{"formula": "cubic SrCrO3", "case": "spin-unpolarized", "xc": "r2SCAN meta-GGA", "D_calc [g/cc]": 5.75, "atomization energy per atom [eV atom⁻¹]": 5.30, "total density of states (TDOS) at EF [per eV per atom]": 0.572}
{"formula": "Fe3O4", "sg": "Pmma, #51", "xc": "r²SCANh", "D_calc [g/cc]": 5.15, "experiment": "Fe3O4 (spinel, Fd-3m): density 5.24 g/cm³ (X-ray density)"}